| compound | space group | method | calculated Eg (direct) [eV] |
|---|---|---|---|
| Li2MgTiO4 | P2/c | HSE | 4.99 |